First-principles data

| Formula | Symmetry | System | Method | Remark | Result |
|---|---|---|---|---|---|
| Nb₁₁W | Immm | 10 GPa | r2SCAN+SOC | - | density of states within about 0.4 eV of the Fermi level 1.219 states/eV per atom |
| Ta₂NiSi₃ | Fmmm | - | LDA | - | density of states within about 0.4 eV of the Fermi level 0.487 states/eV per atom |
| WTi2IrO8 | Cmm2 | - | LAK | - | density of states within about 0.4 eV of the Fermi level 0.210 states/eV per atom |
| Mn₇Fe₂O₆ | C2/m | - | HSE | doubtful: the run may have ended in a false, metastable or unconverged electronic or spin state | density of states within about 0.4 eV of the Fermi level 0.136 states/eV per atom; spin polarisation near the Fermi level -37.77 %; largest spin moment on one atom 4.063 μB |
| KCoAu₃C₆N₆ | P312 | - | LDA | doubtful: the run may have ended in a false, metastable or unconverged electronic or spin state | density of states within about 0.4 eV of the Fermi level 0.166 states/eV per atom; spin polarisation near the Fermi level 98.56 %; largest spin moment on one atom 0.835 μB |
| Ba2SrY3Ag3Sn3 | Imm2 | -2% biaxial strain in the (100) plane | HSE | - | density of states within about 0.4 eV of the Fermi level 0.416 states/eV per atom; energy relative to the unstrained cell 5.513 meV/atom; mean in-plane stress, positive in tension -1.579 GPa |
| TaMo3S2Se4Te2 | P3m1 | - | GAM | - | density of states within about 0.4 eV of the Fermi level 0.287 states/eV per atom |
| WCr₁₀ | C2/m | (010) biaxial strain, ε = +1% | r2SCAN+rVV10+SOC | - | density of states within about 0.4 eV of the Fermi level 0.668 states/eV per atom |
| TaNbZn₄Tl₂ | P4/mmm | (110) biaxial strain, ε = +1% | OFR2 | - | density of states within about 0.4 eV of the Fermi level 0.303 states/eV per atom |
| MnSn₄ | Fmmm | - | r²SCAN | - | density of states within about 0.4 eV of the Fermi level 0.487 states/eV per atom; largest spin moment on one atom 3.475 μB |
| NiPd₈In₅ | Amm2 | cell parameters taken from NiAg₈In₅ | r²SCAN | - | density of states within about 0.4 eV of the Fermi level 0.557 states/eV per atom |
| Sr4Pd2Au | R-3m | R-3m order with 100% unlike pairs | r²SCAN | - | density of states within about 0.4 eV of the Fermi level 0.542 states/eV per atom |